Calculated properties

When IrCa₃O₆ (R3̄, rhombohedral) is calculated with DFT-HSE06 (remark: with a line 84% as strong at 390 cm⁻¹), the position of the strongest IR peak (HSE06) is 564 cm-1.
When GaZr₄C₂ (Cmcm, orthorhombic) is calculated with phonons alone in r2SCAN, at 300 K, the electron mean free path at 300 K is 4.8 nm and the ρ_ph(300 K) is 38.07 μΩ-cm.
We ran r2SCAN+rVV10 on Y7Cu2Te2 (Imm2) (remark: the magnetic order is undecided) and found that its magnetization M is 0.00 μB/atom.
We ran HSE06, on the structure from r2SCAN+U, of the electrons alone, at long wavelengths on VPtO₄ (I4₁md, tetragonal) and found that its refractive index from the HSE06 hybrid functional is 2.848 and its birefringence Δn calculated with HSE06 is 0.214.
When Hg₃MgS₄ (P4̄3m, cubic) is calculated with strained cells' levels (r2SCAN, without spin-orbit coupling), the hole deformation potential Ξ_h is 1.6 eV.
When IrMnY (Imma, orthorhombic) is calculated with DFT-r2SCAN, the magnetization M is 0.00 μB/atom.
When the (101̄0) surface plane of strontium orthogermanate (Sr₂GeO₄) (P3̄m1, trigonal) is calculated with DFT-r2SCAN, the surface energy per unit area is 0.90 J/m^2.
We ran DFT-r2SCAN on the AlCa₃As₃ (100) surface (Pnma, orthorhombic) and found that its surface energy per unit area is 0.54 J/m^2.
We ran r2SCAN+rVV10 on Cu₂TeS₂ (C2/m, monoclinic) and found that its width of the photon-energy range with indefinite permittivity is 0.00 eV, its CIE 1976 a,b chroma is 3, its CIELAB lightness is 77.3, its CIE a* is -3, its b* value is 2 and its lowest of the three principal plasma energies is 2.61 eV.
We ran Boltzmann equation in r2SCAN+rVV10 on Be₂MgTe₃ (Cmc2₁, orthorhombic) (temperature: 300) and found that its r²SCAN+rVV10 κ_l,avg at T = 300 K is 16.69 W/m-K, its minimum over directions of the lattice thermal conductivity κ_l at 300 K from r2SCAN Boltzmann transport is 15.28 W/m-K, its r2SCAN Boltzmann-transport lattice thermal conductivity anisotropy (highest/lowest direction) at 300 K is 1.17, its mean fractional phonon linewidth at T = 300 K from r²SCAN Boltzmann transport calculations is 0.50 % and its ratio of coherence conductivity κ_c to total lattice thermal conductivity κ_L at 300 K (BTE with the r2SCAN functional) is 0.00 %.
We ran r2SCAN+rVV10 on GaGe₂Sb (I4̄2d, tetragonal) and found that its crystal density is 5.44 g/cm3, its energy relative to competing phases is 111 meV/atom and its cohesive energy is 3.48 eV per atom.
When Nb₂ScO₆ (P2₁/c, monoclinic) is calculated with DFT-r2SCAN (remark: the magnetic order is undecided), the magnetization M is 0.11 μB/atom.